DFT results

| Compound | Case | Functional | Remark | Result |
|---|---|---|---|---|
| amorphous In-Zn mixed oxide with a molar In-to-Zn ratio of 1:2 | O atom (bonded to 2 In and 2 Zn; 3.02 Å from the defect) at an O vacancy (charge +2; the missing O was bonded to 1 In and 3 Zn; nearest metals Zn at 2.5 Å, In at 2.8 Å, Zn at 2.9 Å, Zn at 3.0 Å and Zn at 3.1 Å) | r²SCAN | such values missed their lab check; a learned potential made the glass | ¹⁷O NMR quadrupolar coupling parameter C_Q 2.45 MHz; quadrupolar asymmetry parameter η<sub>Q</sub> 0.67 |
| zinc-blende ZnS(110) with 1 H<sub>2</sub>S per top Zn (⅓ dissociated into SH and H) | C atom (in C2H6In; bonded to 3 H and In; one of 2 alike) of the adsorbed product of the step S-H* + InMe3 → S-InMe2* + CH4, adsorbate coverage of 0.82 per nm² | HSE06 ΔSCF on r2SCAN+rVV10 geometries | not checked against measurements; the surface is metastable, as it has a lower form; the product may have lower forms | E<sub>B</sub>(C 1s) − E<sub>B</sub>(C 1s, C bonded to 3 H and In in gas-phase InMe3) -0.83 eV |